Calculated properties

[DFT (r2SCAN)] Co6Fe5Mn (Immm): magnetization M = 2.4 μB/atom
[r²SCAN+rVV10] Ga2Se2S (Imm2): magnetization M = 0.0 μB/atom